- BN [#42], at 2 GPa: rev-vdW-DF2 longest B bond length in the first coordination shell 1.448 Å, ΔV/V -4.768 %